crystal & symmetry & theory & remark & net magnetization [μ_B/atom] \\
\hline
TbNb$_{6}$Sn$_{6}$ & P6/mmm & DFT (r2SCAN) & 4f moments left out & 0.00 \\